Computed values

rev-vdW-DF2 with spin-orbit coupling gives a rhombohedral-stacked WSe2 bilayer in the AbA BcB configuration (vertical pressure P_z = 0.5 GPa, site labels in bottom-up order, uppercase anions) (remark: not checked against measurements) a valence band maximum relative to the vacuum above (at K) of -5.087 eV, a share of the valence band maximum on layer 1 from the bottom of 1 %, a share of the valence band maximum on layer 2 from the bottom of 99 %, a conduction band minimum relative to the vacuum above (at 0.56 of the way from Γ to K) of -4.019 eV, a share of the conduction band minimum on layer 1 from the bottom of 61 % and a share of the conduction band minimum on layer 2 from the bottom of 39 %.
PBEsol predicts that a single O atom adsorbed on Pd(111) has a distance to the nearest Pd atom (at its lowest site) of 1.97 Å, a height above the clean surface's outermost atom (at its lowest site) of 1.13 Å, a Bader charge (at its lowest site) of -0.68 e, a magnitude of its Hirshfeld spin moment (at its lowest site) of 0.00 μB and an energy in the hcp hollow less that in the fcc hollow of 0.218 eV.
harmonic transition-state theory on r2SCAN+rVV10//rev-vdW-DF2 gives the reaction (Cp)* → cyclo[CCHCHCHCH]* + H* on Ni-terminated δ-Ni2Si(100) (axes b < a < c) (remark: the same calculation in rev-vdW-DF2 missed its lab check on barriers) a log10 of the forward rate constant in s⁻¹ (200 °C) of 4.2, a log10 of the forward rate constant in s⁻¹ (300 °C) of 5.7, a log10 of the forward rate constant in s⁻¹ (400 °C) of 6.7 and a log10 of the backward rate constant in s⁻¹ (300 °C, per site at unit coverages) of 9.9.
PBEsol gives diffusion of the Si self-interstitial along the Σ3 (111)[1-10] symmetric tilt grain boundary in fluorite NiSi2 (remark: not checked against measurements; the defect's lowest form includes an antisite, and might come apart) a migration barrier in the easiest direction minus the bulk's of -0.19 eV and a migration barrier in the easiest direction minus the bulk's, plus the segregation energy of -3.85 eV.
r2SCAN+rVV10 gives MoOCl4 adsorbed on (0001)-oriented 4H-SiC whose topmost Si atoms each carry one OH (in-plane cell area 0.98 nm²) (remark: an electron probably moves on adsorption; on the hexagonally stacked one of this polytype's two terraces) a shortest distance from the molecule's Cl to the surface's H of 2.60 Å and a net Bader charge of the adsorbed molecule of -0.09 e.
PBEsol predicts that the band of the O-H stretch of weakly hydrogen-bonded OH bonded to Si (one mode per cell) at the reacting site before the step O-H* + Ru(EtCp)(dmpd) → O-Ru(EtCp)* + Hdmpd (dmpd = 2,4-dimethylpentadienyl) on alpha-cristobalite SiO2 (101) surface carrying 4.9 × 10¹⁴ single silanols/cm² (1.6 nm² per periodic cell) has a mean length of the stretching bonds of 0.985 Å.
PBEsol gives t-phase HfO2 (space group P42/nmc) with 12.5 cation% Y and 12.5 cation% Ta (fully relaxed Hf24Y4Ta4O64 supercell, one special quasi-random structure) (remark: not checked against measurements) a shortest edge of the pseudocubic cell of 5.081 Å, a middle edge of the pseudocubic cell of 5.093 Å and a longest edge of the pseudocubic cell of 5.156 Å.
r2SCAN-D4//ωB97X-D3(BJ) predicts that the gas-phase dissociative ionization e⁻ + n-C3F7I → n-C3F7 + I⁺ + 2 e⁻ (parent molecule: heptafluoro-1-iodopropane) has a thermochemical threshold energy at 0 K of 12.46 eV.